Formula & System & Method & Remark & Result \\
\hline
a-InGaZnO (In:Ga:Zn = 1:3:6) & In atom (bonded to 5 O at 2.04 to 2.35 Å), quenched sample no. 5, free of defects & DFT (r2SCAN) & such values missed their lab check, which had only other elements; a learned potential made the glass & QCC C_Q for In-115 -138 MHz; quadrupolar asymmetry 0.77 \\
In-Ga-O in the amorphous phase (In:Ga at. ratio 2:1) & In atom (bonded to 6 O; 3.86 Å from the defect) at interstitial H (charge -1; as a hydroxyl; nearest metals In at 2.5 Å, In at 2.6 Å, In at 2.7 Å, Ga at 2.8 Å and Ga at 3.1 Å) & DFT (r2SCAN) & such values missed their lab check, which had only other elements; a learned potential made the glass; metals trap two of the electrons, and in HSE06 such forms are almost never as stable as charge +1; includes a lasting rearrangement of the glass & QCC C_Q for In-115 203 MHz; quadrupolar asymmetry 0.43 \\
a-InGaZnO (In:Ga:Zn = 10:1:1) & In atom (bonded to 6 O at 2.13 to 2.27 Å), quenched sample no. 6, free of defects & HSE06 on r2SCAN geometries & such values missed their lab check, which had only other elements; a learned potential made the glass & QCC C_Q for In-115 -135 MHz \\
reduced-density amorphous InGaZnO4 (ρ = 5.24 g cm⁻³) & In atom (bonded to 5 O; 2.53 Å from the defect) at an O vacancy with one H 3.9 Å away (charge -1; as H on metal; the missing O was bonded to 2 In and 1 Ga; the metals nearest to the vacant site are In at 1.6 Å, In at 2.0 Å, In at 2.9 Å, In at 3.5 Å and Ga at 3.5 Å) & HSE06 on r2SCAN geometries & such values missed their lab check, which had only other elements; a learned potential made the glass; metals trap two of the electrons, and in HSE06 such forms are almost never as stable as charge +1 & QCC C_Q for In-115 -160 MHz \\